Computed values

With BLYP, we obtain for half-Heusler BiRhZr (remark: without LO-TO splitting) a top optical phonon of 172 cm⁻¹.
Calculations on NiCu<sub>2</sub>SiO<sub>4</sub> (space group P2/m) with r2SCAN+SOC yield a largest spin moment on one atom of 1.616 μB and a largest orbital moment on one atom, in size of 0.078 μB.
With r2SCAN+rVV10+SOC, we obtain for CdAg<sub>2</sub>GeCl<sub>6</sub> (space group R3) (using the Ag<sub>2</sub>PbGeCl<sub>6</sub> cell parameters) a calculated smallest direct gap of 2.942 eV.
With DFT (PBEsol), we obtain for B2 CoAl (space group Pm-3m) a volume of 11 Å³ per atom.
Calculations on As<sub>2</sub>CuO<sub>4</sub> (space group P4/ncc) with SevenNet-0 (machine-learned potential) (remark: not the ground state) yield a shear modulus (Hill average) of 16.70 GPa, a Young's modulus (Hill average) of 45.35 GPa, an elastic constant C11 of 74.32 GPa, an elastic constant C12 of 52.87 GPa, an elastic constant C13 of 27.96 GPa and an elastic constant C33 of 114.0 GPa.
Calculations on AgCa<sub>2</sub>As (space group Fm-3m) with DFT (PBEsol) yield a bulk modulus of 51 GPa.
With DFT (PBEsol), we obtain for delafossite CuYO<sub>2</sub> (space group R-3m) (+0.8% equibiaxial strain in (0001)) (remark: without LO-TO splitting) a top optical phonon of 672 cm⁻¹.
With r2SCAN meta-GGA, we obtain for BaSrCd4In2Ga2 (space group Amm2) (remark: without LO-TO splitting) a top optical phonon of 185 cm⁻¹.
Calculations on Lu2CCl2 (space group R-3m) with rVV10 (remark: without LO-TO splitting) yield a top optical phonon of 531 cm⁻¹.
With DFT (PBEsol), we obtain for CsKBi2O4 (space group C2) an energy of formation of -1.4 eV per atom.
Calculations on InGa2P3 (space group P3m1) (+0.8% biaxial strain in the (0001) plane) with HSE06 hybrid DFT yield a calculated smallest direct gap of 1.809 eV.
With rev-vdW-DF2, we obtain for BN (space group Fmm2) (-2% equibiaxial strain in (010)) a lowest optical phonon at the zone centre (negative if imaginary) of 731.1 cm⁻¹.
With DFT (PBEsol), we obtain for Ti<sub>2</sub>TaC<sub>2</sub>N (space group P3m1) a lowest optical phonon at the zone centre (negative if imaginary) of 122.4 cm⁻¹, a resistivity from phonons at 300 K (in the basal plane) of 20.16 μΩ cm, a resistivity from phonons at 300 K (along c) of 26.36 μΩ cm, an electron-phonon coupling constant λ of 0.651 and an electrons' mean free path at 300 K of 4.663 nm.
Calculations on Ba6HfO8 (space group Fm-3m) with AK13 yield a calculated band gap of 4.1 eV.
Calculations on Pt3SSe2Te3 (space group P3m1) (+3% uniaxial strain along [1-100]) with r2SCAN+D3(BJ) yield a volume of 22 Å³ per atom.
With rSCAN, we obtain for Zn<sub>3</sub>AuNi<sub>2</sub> (space group P4/mmm) a density of states within about 0.2 eV of the Fermi level of 0.380 states/eV per atom.
Calculations on Al<sub>2</sub>GaCuLa (space group Imm2) (using the LaPdGaAl<sub>2</sub> cell parameters) with r2SCAN meta-GGA yield a density of states within about 0.2 eV of the Fermi level of 0.282 states/eV per atom, a Drude plasma energy (mean over directions) of 4.393 eV and a resistivity times mean free path, ρλ (mean over directions) of 18.98 10⁻¹⁶ Ω m².
With PBEsol+DMFT, we obtain for ordered Ta<sub>0.5</sub>Nb<sub>0.5</sub>P (space group Pmm2) a largest lasting moment of a d shell in the paramagnet of 0.042 μB, a largest instantaneous moment of a d shell of 1.715 μB and a mass enhancement of the quasiparticles of 1.044.
Calculations on Pb2GeSSe2 (space group Imm2) with DFT (PBEsol) yield a lowest optical phonon at the zone centre (negative if imaginary) of -78.54 cm⁻¹.
Calculations on Mg2RuGa3 (space group R-3m) with SevenNet-l3i5 (machine-learned potential) (remark: without LO-TO splitting) yield a top optical phonon of 312 cm⁻¹.
With r2SCAN meta-GGA, we obtain for CuW (space group P-1) an energy of formation of 0.4 eV per atom.
With r2SCAN+SOC, we obtain for ordered Sc<sub>0.5</sub>In<sub>0.5</sub>N (space group Pmn2<sub>1</sub>) a calculated band gap of 1.9 eV.
Calculations on In<sub>4</sub>CdP<sub>4</sub>Se (space group R3m) with vdW-DF-cx yield a calculated smallest direct gap of 0.371 eV.
Calculations on Zn<sub>3</sub>STe<sub>2</sub> (space group P-3m1) with vdW-DF-cx yield a volume of 21 Å³ per atom.